{"compound": "orthorhombic titanium dioxide (TiO2)", "space_group": "Pnma, No. 62", "system": "(001) face, 13.6-Å-thick slab", "method": "r²SCAN", "electron affinity χ [eV]": 3.83, "observed": "TiO2 (phase not stated): electron affinity = 4.1 eV (from conduction band minimum versus vacuum)"}
{"compound": "InGaS2", "space_group": "P-3m1", "system": "sheet, 3 layers", "method": "r2SCAN+rVV10", "remark": "doubtful", "electron affinity χ [eV]": 4.14}